Within GGA-PBEsol, B2 RuAl (space group Pm-3m) (+2.4% biaxial strain in the (001) plane, other dimensions held) is found to have a density of states N(E) averaged over approximately EF ± 0.2 eV of 0.840 states/eV per atom, an average electron speed at the Fermi level of 5.298 10⁵ m/s, a directionally averaged bare plasma frequency of 7.588 eV, a ħω_p,ab of 7.576 eV, an unscreened plasma frequency along c of 7.612 eV and a ρ × λ (directional average) of 5.689 10⁻¹⁶ Ω m².

Within rev-vdW-DF2, TaW₂ (space group No. 139) is found to have a density of states N(E) averaged over approximately EF ± 0.2 eV of 0.399 states/eV per atom and an average electron speed at the Fermi level of 7.835 10⁵ m/s.

Within GGA-PBE, CuIr (space group No. 187) is found to have a density of states N(E) averaged over approximately EF ± 0.2 eV of 1.237 states/eV per atom, an average electron speed at the Fermi level of 2.928 10⁵ m/s, a Hill-averaged shear modulus GH of 84.63 GPa, a VRH Young's modulus of 226.6 GPa, an elastic stiffness c11 of 418.4 GPa and an elastic stiffness c12 of 200.0 GPa.

rhombohedral elemental antimony (+1% uniaxial strain along [1-100], other dimensions held) was studied in GGA-PBEsol (remark: doubtful), where its density of states N(E) averaged over approximately EF ± 0.2 eV equals 0.076 states/eV per atom, its directionally averaged bare plasma frequency equals 2.479 eV and its ρ × λ (directional average) equals 74.88 10⁻¹⁶ Ω m².

Within GGA-PBE, PtCoO2 (space group R-3m) (+3% biaxial strain in the (0001) plane) (remark: doubtful) is found to have a density of states N(E) averaged over approximately EF ± 0.2 eV of 0.141 states/eV per atom.

Within GGA-PBEsol, D019 Ir₃Mo is found to have a density of states N(E) averaged over approximately EF ± 0.2 eV of 0.578 states/eV per atom.

Within r2SCAN meta-GGA, CGe₂Si (space group No. 115) (-3% uniaxial strain along [001]) is found to have a density of states N(E) averaged over approximately EF ± 0.2 eV of 0.038 states/eV per atom, a ΔE vs. the undeformed cell of 8.576 meV atom⁻¹ and a uniaxial normal stress (compression negative) of -5.387 GPa.

MgAgSb (space group F-43m) (at 3 GPa) was studied in r2SCAN meta-GGA, where its density of states N(E) averaged over approximately EF ± 0.2 eV equals 0.106 states/eV per atom.

Within MS2, full-Heusler HfNi2Sn (space group Fm-3m) is found to have a density of states N(E) averaged over approximately EF ± 0.2 eV of 0.505 states/eV per atom and an average electron speed at the Fermi level of 4.266 10⁵ m/s.

Within DFT-LDA, γ-titanium monoaluminide (space group No. 123) is found to have a density of states N(E) averaged over approximately EF ± 0.2 eV of 0.910 states/eV per atom, an average electron speed at the Fermi level of 3.671 10⁵ m/s, a directionally averaged bare plasma frequency of 5.007 eV, a ħω_p,ab of 5.179 eV, an unscreened plasma frequency along c of 4.642 eV and a ρ × λ (directional average) of 8.401 10⁻¹⁶ Ω m².

C₂MoTa (space group No. 164) (on the lattice of MoVC2) was studied in r2SCAN meta-GGA, where its density of states N(E) averaged over approximately EF ± 0.2 eV equals 0.502 states/eV per atom and its average electron speed at the Fermi level equals 4.340 10⁵ m/s.

β′-CuZn (at 4 GPa) was studied in GGA-PBEsol, where its density of states N(E) averaged over approximately EF ± 0.2 eV equals 0.241 states/eV per atom, its average electron speed at the Fermi level equals 13.55 10⁵ m/s, its directionally averaged bare plasma frequency equals 9.836 eV and its ρ × λ (directional average) equals 6.937 10⁻¹⁶ Ω m².

CuIrW₂ (space group No. 25) was studied in r²SCAN+D3(BJ)-ATM, where its density of states N(E) averaged over approximately EF ± 0.2 eV equals 0.606 states/eV per atom and its average electron speed at the Fermi level equals 4.219 10⁵ m/s.

Ir₃Si (space group No. 221) was studied in GGA-PBEsol, where its density of states N(E) averaged over approximately EF ± 0.2 eV equals 0.926 states/eV per atom, its average electron speed at the Fermi level equals 3.003 10⁵ m/s, its Hill-averaged shear modulus GH equals 150.7 GPa, its VRH Young's modulus equals 392.5 GPa, its elastic stiffness c11 equals 475.2 GPa and its elastic stiffness c12 equals 257.8 GPa.

Within LDA (VWN), AlB2-type yttrium diboride (-2.4% biaxial strain in the (0001) plane) is found to have a density of states N(E) averaged over approximately EF ± 0.2 eV of 0.364 states/eV per atom and an average electron speed at the Fermi level of 5.810 10⁵ m/s.

Within GGA-PBE, CNNb₃ (space group No. 160) is found to have a density of states N(E) averaged over approximately EF ± 0.2 eV of 0.541 states/eV per atom.